Neutral Br on the Te site in Br2Sr2Te (R-3m, #166) (relative to the pure elements, supercell of 35 atoms) was studied in r²SCAN+D3(BJ) (remark: doubtful), where its E_f equals 0.80 eV.
The (010) surface of TaO2 (P21/c) (4.8 Å film) was studied in r²SCAN+D3(BJ)-ATM, where its ionization energy equals 4.87 eV.
Ag3PTe4 (Pmn2_1, #31) was studied in PBEsol, where its enthalpy of formation equals 0.09 eV per atom.
A neutral Al vacancy (site 1 of 3) in Al3Ga3In2Sb8 (P1, #1) (relative to the pure elements, supercell of 32 atoms) was studied in LDA (remark: doubtful: it includes the strain energy of another functional's geometry), where its E_f equals 2.33 eV.
Within PET-OMat-S (machine-learned potential), the BaZn(1 1 0) surface (Pm-3m, #221) (slab thickness = 5.6 Å) is found to have a surface energy of 0.32 J m⁻².
A F-for-C substitution in AsC2Ti3 (P6_3/mmc, #194) (1 in every 16 substituted) was studied in PBEsol, where its near-Fermi-level density of states (DOS, window half-width ≈ 0.4 eV) equals 0.436 states/eV per atom.
TaWCr2 (P4/mmm) was studied in r2SCAN, where its lattice parameter a equals 4.305 Å and its c-axis length equals 3.044 Å.
Experimentally, undoped Al2O5Si (andalusite, Pnnm) has a band gap of 9.2 eV (300 K, normal-incidence specular reflectance). A Bi-for-Si substitution in andalusite (Al2O5Si) (1 in every 4 substituted) was studied in revPBE0 (remark: doubtful: a hybrid seldom loses a moment, so this one has probably kept a false state from its start), where its theoretical largest E_g near the Fermi energy equals 3.891 eV, its theoretical E_LUMO − E_HOMO equals 0.000 eV, its net spin magnetization integrated over the cell equals 0.000 μB and its maximum spin magnetic moment on a single atom equals 0.000 μB.
Br4Cu2Zn (P-42m, #111) was studied in BLYP, where its C33 equals 31.90 GPa, its C44 equals 15.75 GPa, its Hill-averaged Poisson ratio equals 0.331, its polycrystalline longitudinal elastic wave velocity v_l equals 2.902 km s⁻¹, its polycrystalline transverse sound velocity equals 1.458 km s⁻¹ and its elastic Debye temperature θ_D equals 161.4 K.
Within HLE16, the Cl2FrK(11-20) surface (R-3m, #166) (slab thickness = 7.0 Å) is found to have a conduction band minimum below the vacuum level of 1.52 eV.
the face-centered cubic rhodium metal(0 0 1) surface (slab thickness = 5.7 Å) was studied in r2SCAN, where its surface energy equals 2.57 J m⁻².
Al7Co2Cu2 (C2/m, #12) was studied in r2SCAN, where its lattice parameter a equals 5.997 Å, its length of lattice vector b equals 7.545 Å, its c-axis length equals 6.601 Å, its crystallographic density D_x equals 4.940 g cm⁻³, its nearest-neighbor distance averaged over all atoms equals 2.394 Å and its β (conventional cell) equals 102.5 degrees.
Within PBEsol, the CLaSc(0 1 0) surface (Pmmn, #59) (slab thickness = 4.6 Å) is found to have a surface energy of 0.96 J m⁻².
A neutral Hf vacancy in a sheet of HfS2Te2Zr (supercell of 36 atoms) was studied in HSE06 (remark: doubtful: the run may have ended in a false, metastable or unconverged electronic or spin state), where its theoretical E_LUMO − E_HOMO equals 0.000 eV.
A neutral Te vacancy (site 2 of 2) in ordered SnS1.5Te0.5 (P1, #1) (relative to the pure elements, supercell of 24 atoms) was studied in r²SCAN+rVV10 (remark: doubtful: it includes the strain energy of another functional's geometry), where its E_f equals 0.69 eV.
An isolated sheet of MoS3SeW (P2/m, #10) (1 ML) was studied in rVV10 (remark: doubtful), where its ionization energy equals 5.57 eV.